Calculated properties

LaLiSTe in R-3m, -0.75% biaxial strain in the (10-10) plane / SevenNet-0 (machine-learned potential) / lowest ω_opt(Γ) (< 0 if imaginary): 47.16 1/cm